Calculated properties

According to ωB97M-V/C-PCM//B3LYP-D4, the aqueous oxidation of the Si-Ge bond of SiH2(GeH3)-GeH3 (a cluster model of SiGe) by HO2⁻ (2 further explicit waters, etchant at 1 mol/L, multistep oxidation) (remark: this method missed its lab check; ωB97M-V's barriers for Ge and SiGe are far above those from measured etch rates) has a Gibbs energy barrier at 25 °C (largest rise from the reactants or any minimum reached first) of 41.8 kJ/mol and a log10 of the Eyring rate per bond in s⁻¹ (25 °C, 1 mol/L of etchant) of 5.5. At the DD-PBE0 on HSE06 geometries level, a vanadium dopant on a Zr site in monoclinic zirconium dioxide (charge -1, spin 1, about C1 symmetry, nucleus: O with 1 V at 2.13 Å and 3 Zr at 2.13 to 2.24 Å, 2.13 Å from the atom with the most spin) shows an isotropic ¹⁷O hyperfine coupling a of 1.83 MHz, an axial ¹⁷O hyperfine coupling b (A∥ = a + 2b) of -1.30 MHz, a quadrupole coupling eQVzz/h of ¹⁷O of -1.02 MHz and a net spin on the atom (in its Voronoi cell) of 0.012 electrons. According to RPBE, Mo/Pt(111) (single adatom, 1.5% biaxial compression) (remark: not checked against measurements) has a hopping diffusion barrier in the easiest direction of 0.274 eV. According to ωB97M-V//ωB97X-D3(BJ), the reactant complex of the gas-phase protolysis Sc(Me-amd)3 + H2O2 → Sc(Me-amd)2(OOH) + HMe-amd (singlet; HMe-amd: N,N'-dimethylacetamidine, Me-amd: N,N'-dimethylacetamidinate) (remark: not checked against measurements) has an enthalpy at 298 K relative to the separated reactants of -60.0 kJ/mol. At the r2SCAN-D4//ωB97X-D3(BJ) level, the gas-phase abstraction SiH(N(CH3)2)3 + CH3 → SiH(N(CH2)(CH3))(N(CH3)2)2 + CH4 shows a reaction enthalpy at 298 K of -58.0 kJ/mol. At the optB88-vdW//rev-vdW-DF2 level, Nb(CH₃)₃Cl₂(ads) → Nb(CH₃)₂Cl₂(ads) + CH₃(ads) on NbSi₂(101̄2) (Si termination, Cl precoverage 7.8 nm⁻²) (1.53 nm² cell) (remark: the same calculation in rev-vdW-DF2 missed its lab check on clean surfaces' barriers; the layer has a lower arrangement that the search missed; the surface itself rearranges; DFT didn't follow the whole path; it binds differently on the clean surface) shows an energy of the transition state less that on the clean surface, both relative to the gas of 1.47 eV. According to r2SCAN on HSE06 geometries, F on O's site next to La on Zr's site in ZrSiO4 (I41/amd) (charge +1, spin 1/2, about C1 symmetry, nucleus: Si with 4 O at 1.61 to 1.66 Å, 2.87 Å from the atom with the most spin) (remark: the defect's images may have set the spin's place; the isotropic part lacks core polarization) has an isotropic ²⁹Si hyperfine coupling a of 13.8 MHz and an axial ²⁹Si hyperfine coupling b (A∥ = a + 2b) of -0.50 MHz. At the ωB97M-V/SMD//B3LYP-D4 level, silicon nitride Si-N scission by HF₂⁻ with NH₄⁺ (aqueous, cluster model Si(NHSiH₃)₂(NH₂)-NH₂) (3 further explicit waters, etchant at 1 mol/L, its parts already together, an alternative to the lowest path found, associative path) (remark: this method missed its lab check; ωB97M-V's Si-N barriers are far below those from measured etch rates) shows a Gibbs energy barrier at 25 °C (largest rise from the reactants or any minimum reached first) of 25.0 kJ/mol. At the level of a mean-field microkinetic model on RPBE//rev-vdW-DF2 (worse than guessing on published processes), thermal ALD of NiSi on Ni/Si-terminated NiSi(010) (axes b < a < c) from NiCl2, then SiH3CH3 (doses: 10 Pa for 2 s then 100 Pa for 10 s, with 5 s purges) (remark: this model missed its lab check; growth may be false or begin too cold, as the functionals may put it too far downhill; growth from the precursor alone may be false; some by-products' volatility is assumed; saturation is unsure, as dense layers rebuild the surface; self-limited growth, with solid C favoured; the amount may depend on the film's assumed reach) shows a net Ni growth per cycle (300 °C) of 12 atoms/nm² and a net Si growth per cycle (300 °C) of 12 atoms/nm². At the HSE06 level, the Sc-La pair (ScHf–LaZr) in HZO (HfZrO₄) (No. 7) (polar orthorhombic phase, Hf and Zr in alternate (001) planes, charge -1, spin 1/2, about C1 symmetry, nucleus: O with 1 O at 2.09 Å, 1 Hf at 2.16 Å, 2 Zr at 2.18 to 2.23 Å and 1 Sc at 2.40 Å, 2.09 Å from the atom with the most spin) (remark: this charge is never the stable one) shows a principal ¹⁷O hyperfine value (smallest in size) of -12.4 MHz, a principal ¹⁷O hyperfine value (middle in size) of -12.9 MHz, a principal ¹⁷O hyperfine value (largest in size) of -203 MHz and a core-polarization part of the isotropic ¹⁷O hyperfine coupling of 54.4 MHz. According to r²SCAN, an In atom (bonded to 5 O; 3.47 Å from the defect) at interstitial H (charge -1; as H on metal; nearest metals In at 1.8 Å, Ga at 1.9 Å, Ga at 2.7 Å, Ga at 3.2 Å and In at 3.2 Å) in a-In–Ga–Zn–O with cation ratio In:Ga:Zn = 2:1:1 (remark: such values missed their lab check, which had only other elements; a learned potential made the glass; the structure isn't a minimum in HSE06; usually not the lowest form at this charge; includes a lasting rearrangement of the glass) has a quadrupole coupling C_Q of ¹¹⁵In of -181 MHz and a field-gradient asymmetry η of 0.10. At the optB88-vdW//rev-vdW-DF2 level, the reaction CoCp2(g) + CH3OH(g) → Co(s) + 2 CpH(g) + HCHO(g) (remark: this method missed its lab check, putting depositions too far uphill) shows an electronic reaction energy of 0.71 eV, a reaction free energy with each gas at 1 bar (200 °C) of -0.13 eV, a reaction free energy with each gas at 1 bar (300 °C) of -0.28 eV and a reaction free energy with each gas at 1 bar (400 °C) of -0.42 eV. According to LAK on r2SCAN geometries, a Zn atom (bonded to 4 O; 2.57 Å from the defect) at an O vacancy (charge +2; the missing O was bonded to 2 In and 2 Zn; nearest metals In at 2.0 Å, In at 2.2 Å, Zn at 2.6 Å, Zn at 2.9 Å and Zn at 3.1 Å) in a-In–Ga–Zn–O with cation ratio In:Ga:Zn = 3:1:1 (remark: such values missed their lab check; a learned potential made the glass; includes a lasting rearrangement of the glass) has a quadrupole coupling C_Q of ⁶⁷Zn of 28.2 MHz. At the r2SCAN on HSE06 geometries level, Na on Al's site in wurtzite AlN (P63mc) (charge +2, spin 1, about C3v symmetry, nucleus: Al with 4 N at 1.86 to 1.89 Å, 1.89 Å from the atom with the most spin, mean of 6 alike) (remark: the ground state is unsure; may be spin-contaminated; the isotropic part lacks core polarization) shows an isotropic ²⁷Al hyperfine coupling a of -14.4 MHz and an axial ²⁷Al hyperfine coupling b (A∥ = a + 2b) of 0.45 MHz. According to RPBE on rescaled r2SCAN geometries, a self-supporting film (orientation (110), thickness 1.16 nm) of ditantalum silicide (Ta₂Si) (No. 140) (11 atomic layers, both faces Ta-terminated and cut 0.75 Å above the next Si layer, 300 K, current along [1-1-1]) (remark: not checked against measurements) has a ballistic conductance per width (Fermi level shifted by -0.2 eV) of 8.16 G₀/nm, a ballistic conductance per width (Fermi level shifted by -0.1 eV) of 9.50 G₀/nm, a ballistic conductance per width (Fermi level shifted by +0.1 eV) of 7.48 G₀/nm and a ballistic conductance per width (Fermi level shifted by +0.2 eV) of 7.71 G₀/nm. According to HSE06-D3(BJ)//r2SCAN+rVV10 with a CCSD(T) cluster correction, the reaction O-BCl(OH)* + H2O → O-B(OH)2* + HCl (co-reactant's ligand exchange; following O-H* + BCl3 → O-BCl2* + HCl and then O-BCl2* + H2O → O-BCl(OH)* + HCl; the grafted B is bonded to one O of the surface) on α-cristobalite SiO₂(101) slab with 4.9 single Si–OH groups per square nanometer of surface (1.63 nm² cell) (remark: not checked against measurements) has an adsorption energy before reaction (negative if bound) of -0.74 eV, a reaction energy (from the separated reactants to the separated products) of -0.42 eV, a reaction energy (from the separated reactants to the adsorbed products, before desorption) of -0.75 eV and a desorption energy of the gaseous product of 0.32 eV. At the r²SCAN level, a Ga atom (bonded to 4 O; 3.63 Å from the defect) at an O vacancy (charge +2; the missing O was bonded to 2 In, 1 Ga and 1 Zn; nearest metals Ga at 2.1 Å, In at 2.3 Å, Zn at 2.6 Å, In at 3.1 Å and Zn at 3.3 Å) in a-In–Ga–Zn–O with cation ratio In:Ga:Zn = 1:2:1 (remark: not checked against measurements; a learned potential made the glass; without the cell's charged background, about 0.2 eV higher per unit of positive charge; with the core hole its sign may differ) shows an initial-state Ga 1s binding-energy shift (relative to its element's mean in the defect-free film) of 0.22 eV and an initial-state Ga 1s binding-energy shift (relative to the same atom without the defect) of -0.08 eV. According to r2SCAN+rVV10, a C atom (in a molecule with no bond to the surface; bonded to H, 2 C and Ru; C-C 1.41 to 1.42 Å, C-Ru 2.25 Å; one of 6 alike) of intact adsorbed (benzene)(1,3-cyclohexadiene)ruthenium on amorphous Al₂O₃ surface with OH at an areal density of 7.2 nm⁻² (coverage 0.90 per nm²) (remark: one small patch, and a learned potential made the glass; the surface is metastable, as it has a lower form) has a bond length C-H of 1.08 Å and a height above the adsorbate-free surface's top heavy atom of 2.0 Å. At the PBEsol level, the band of the rock of CH3 bonded to O (4 modes per cell) at the reacting site after the step Si-H* + SiPh(OMe)3 → Si-SiPh(OMe)2* + MeOH on H-saturated Si(100)-2×1 (two H per dimer, one on each Si) (1.2 nm² cell) (remark: not checked against measurements; the product may have lower forms; rough, from few k-points) shows an infrared intensity (per cell, summed over both in-plane directions) of 270 km/mol. According to PBE0-D3(BJ)//ωB97X-D3(BJ), gaseous Cu(nacnac)(NCMe) (name: (acetonitrile)(N,N'-dimethyl-2,4-pentanediiminato)copper) (remark: not checked against measurements) has a vertical ionization energy of 6.45 eV and an adiabatic ionization energy (the cation is rearranged) of 5.94 eV. At the PBEsol on rescaled r2SCAN geometries level, interstitial I (Iᵢ) in tantalum mononitride (TaN) (No. 187) (most stable site, I takes a site of N and pushes that atom out, I next to 4 N and 6 Ta, host N displaced off the lattice sites, I taken from I2 gas) (remark: not checked against measurements; the small cell strains the interstitial, raising its energy) shows a solution energy (without zero-point energy) of 15.36 eV and a solution energy (with zero-point energy from r2SCAN) of 15.40 eV. According to r²SCAN, a substitutional chlorine impurity (Cl_O) in amorphous In-Ga-Zn-O of composition In:Ga:Zn = 1:4:1 (at an O site originally bonded to Ga at 1.85 Å, Ga at 1.90 Å, Ga at 2.13 Å, Zn at 2.20 Å) (remark: a learned potential made the glass; not checked against measurements; one site in one model) has a Fermi level, counted upwards from the conduction band minimum, at which the ion takes two electrons and parts into a neutral O vacancy and a distant ion (charge +1) of 0.28 eV. At the ωB97X-D3(BJ) level, the reactant complex of the gas-phase silylation Ta(CH3)3Cl2 + Si2H6 → Ta(SiH3)(CH3)2Cl2 + SiH3CH3 (singlet) shows an entropy at 298 K and 1 bar relative to the separated reactants of -130.6 J/(mol K) and a total Hirshfeld charge on the first reactant's atoms of 0.03 e. According to r2SCAN-D4//ωB97X-D3(BJ), the gas-phase dissociative ionization e⁻ + Ti(tBu)(OMe)3 → Ti(tBu)(OMe)2⁺ + OCH3 + 2 e⁻ (remark: not checked against measurements) has a thermochemical threshold energy at 0 K of 10.24 eV. According to r²SCAN, a vacancy of Al in zinc-blende AlAs (F-43m) (net spin 2 μB at charge -1 and 1 μB at charge -2) (remark: the spin is unsure) has a mass-weighted displacement ΔQ between the charge states (-1/-2) of 2.99 amu^½ Å and a largest displacement of an atom between the charge states (-1/-2) of 0.25 Å. According to LAK on r2SCAN geometries, InGaZnO4 (R3m) with Sb on 25% of the Zn sites (3.1×10²¹ cm⁻³) (crystal with Ga and Zn in separate layers, periodic array of neutral dopants, at the undoped r2SCAN lattice, site symmetry 1, no spin-orbit coupling) (remark: not checked against measurements; the host is distorted throughout the cell; another form is close in energy, and other methods may prefer it) has a shift of the conduction band edge on doping (aligned at the host's cores) of 0.755 eV, a spectral weight kept by the conduction band edge of 59 % and a share of the conduction band edge on Sb of 14 %. At the HSE06 level, interstitial H (Hᵢ) in gallium(III) phosphide (GaP) (net spin 1 μB at charge 0 and 0 μB at charge -1, in a metastable form at charge -1) (remark: one charge is never the lowest (negative U); from an extrapolated curve; such barriers missed their lab check, and real ones can be far lower) shows a classical capture barrier from the configuration-coordinate curves (electron capture at charge 0) of 0.17 eV. At the PBEsol on r2SCAN geometries level, O on N's site (in the electrode's outer plane; nearest its centre are O at 0.0 Å, Ti at 2.1 Å and Ti at 2.2 Å) in a stack of TiN(001)/monoclinic ZrO₂(010)/TiN(001) capacitor (remark: atoms' shifts narrowly missed their lab check; one small model of the interface; the stack has a lower, rebuilt form; the stack's own moments are left out) shows an initial-state Ti 2p binding-energy shift caused by the defect (one atom 2.1 Å from the defect's centre) of 0.18 eV, an initial-state Ti 2p binding-energy shift caused by the defect (mean over 3 atoms 2.2 Å from the defect's centre) of 0.05 eV, an initial-state Ti 2p binding-energy shift caused by the defect (one atom 2.3 Å from the defect's centre) of -0.01 eV, an initial-state O 1s binding-energy shift caused by the defect (one atom 2.8 Å from the defect's centre) of 0.03 eV, an initial-state N 1s binding-energy shift caused by the defect (mean over 2 atoms 2.9 Å from the defect's centre, the lower in value of 2 sorts there) of -0.06 eV and an initial-state N 1s binding-energy shift caused by the defect (mean over 2 atoms 2.9 Å from the defect's centre, the higher in value of 2 sorts there) of 0.04 eV. At the ωB97M(2) with measured sublimation enthalpies and rev-vdW-DF2's formation energy of the solid level, the reaction 2 Ni(EtCp)2(g) + 3 AlI3(g) + 5/2 H2(g) → Ni2Al3(s) + 4 cyclo[C(CHCH3)CHCHCHCH](g) + 9 HI(g) (remark: the same calculation in ωB97M-V missed its lab check) shows a reaction enthalpy at 298 K of 10.50 eV. At the r²SCAN level, an O atom (bonded to 1 In, 1 Ga and 1 Zn; 3.91 Å from the defect) at an O vacancy with one H 4.8 Å away (charge -1; as H on metal; the missing O was bonded to 1 In and 2 Zn; the metals nearest to the vacant site are In at 1.4 Å, Zn at 2.0 Å, Zn at 2.5 Å, Zn at 3.1 Å and Zn at 3.3 Å) in a-In–Ga–Zn–O with cation ratio In:Ga:Zn = 1:1:2 (remark: not checked against measurements; a learned potential made the glass; metals trap two of the electrons, and in HSE06 such forms are almost never as stable as charge +1; without the cell's charged background, about 0.2 eV higher per unit of positive charge; with the core hole its sign may differ) shows an initial-state O 1s binding-energy shift (relative to its element's mean in the defect-free film) of 0.05 eV and an initial-state O 1s binding-energy shift (relative to the same atom without the defect) of -0.04 eV. At the harmonic transition-state theory on optB88-vdW//rev-vdW-DF2 level, the CH₃C(C)NCCHN* → CH₃C(C)NC* + HCN* step on a mixed Al/Co-terminated CoAl(110) slab carrying 3.3 co-adsorbed AlCl per nm² (0.91 nm² cell) (remark: the same calculation in rev-vdW-DF2 missed its lab check on clean surfaces' barriers; the barrier may be too high, as the path starts above the reactants' lowest state) shows a log10 of the forward rate constant in s⁻¹ (200 °C) of 0.2, a log10 of the forward rate constant in s⁻¹ (300 °C) of 2.6, a log10 of the forward rate constant in s⁻¹ (400 °C) of 4.3 and a log10 of the backward rate constant in s⁻¹ (300 °C, per site at unit coverages) of -5.2. At the r2SCAN+rVV10//rev-vdW-DF2 level, the elementary step SiH₂Cl₂* → SiHCl₂* + H* on RuSi(110) (CsCl structure, Ru/Si termination) precovered with 12.3 O nm⁻² (0.97 nm² cell) (remark: the same calculation in rev-vdW-DF2 missed its lab check on clean surfaces' barriers; the surface itself rearranges; it may split as it lands; the layer has a lower arrangement that the search missed; the search may have missed a lower arrangement of the layer; may include a further rebuilding of the surface; no saddle, and the path may rise further; the top lies below the separated reactants or products) shows an energy of the proposed path's top above the adsorbed reactant of 0.17 eV.